| crystal | case | theory | remark | metastable acceptor level (1−/0) above Ev [eV] |
|---|---|---|---|---|
| monoclinic HfO2 | N_O-F_i complex | r2SCAN meta-GGA | N_O–F_i(0) can rearrange into a lower defect; N_O–F_i can rearrange into a lower defect | 1.94 |